r²SCAN gives KEuAsO4 (space group P2_1/m) a Eu magnetic moment of 6.73 Bohr magnetons.

r²SCAN+rVV10 gives Rb2Bi2PaS6 (space group C2/m) a Pa magnetic moment of 0.93 Bohr magnetons.

r²SCAN gives inverse Heusler Mn2NiGe a Ni magnetic moment of 0.18 Bohr magnetons and a Ge magnetic moment of 0.04 Bohr magnetons.

r²SCAN+rVV10 predicts that Li3GdAt6 (space group C2) has a Gd magnetic moment of 7.02 Bohr magnetons.

r²SCAN+U predicts that PbCr3(BO3)4 (space group R32) has a Pb magnetic moment of -0.11 Bohr magnetons and a Cr magnetic moment of 2.36 Bohr magnetons.

r²SCAN+rVV10 predicts that PuSbOSe2 (space group P4/nmm) has a Pu magnetic moment of 4.25 Bohr magnetons, a Sb magnetic moment of 0.03 Bohr magnetons and an O magnetic moment of -0.05 Bohr magnetons.

r²SCAN predicts that Ni2Pd3Pt3 (space group Pmmm) has a Ni magnetic moment of 1.09 Bohr magnetons.

r²SCAN gives ScNi4Ag (space group F-43m) a Sc magnetic moment of -0.09 Bohr magnetons and a Ni magnetic moment of 0.39 Bohr magnetons.

r²SCAN+U predicts that NaCu2AmF8 (space group I422) has a Cu magnetic moment of -0.78 Bohr magnetons, an Am magnetic moment of 5.44 Bohr magnetons and a F magnetic moment of -0.05 Bohr magnetons.

r²SCAN predicts that Li2AgZnF8 (space group Cmmm) has an Ag magnetic moment of 0.54 Bohr magnetons and a Zn magnetic moment of 0.09 Bohr magnetons.

r²SCAN+rVV10 predicts that CsCaNpBr6 (space group P-31c) has a Np magnetic moment of 3.76 Bohr magnetons.

r²SCAN gives NbMnFe4 (space group F-43m) a Nb magnetic moment of -0.97 Bohr magnetons, a Mn magnetic moment of 3.67 Bohr magnetons and a Fe magnetic moment of 2.53 Bohr magnetons.

r²SCAN gives ZrNb2Fe9 (space group R-3m) a Zr magnetic moment of -0.51 Bohr magnetons and a Nb magnetic moment of -0.70 Bohr magnetons.

r²SCAN+U gives FeInNpO6 (space group P4_2nm) a Fe magnetic moment of 4.01 Bohr magnetons and a Np magnetic moment of 1.13 Bohr magnetons.

r²SCAN predicts that Gd2Ir2Be (space group Immm) has a Gd magnetic moment of 7.09 Bohr magnetons and an Ir magnetic moment of -0.08 Bohr magnetons.

r²SCAN gives K3NpO2F5 (space group I4_1/a) a Np magnetic moment of 0.80 Bohr magnetons and an O magnetic moment of -0.04 Bohr magnetons.